## Hg3Tl2S4 (space group C2/c), on the r2SCAN+rVV10 structure
DD-RSH-CAM with spin-orbit coupling results
computed Eg^dir: 2.39 eV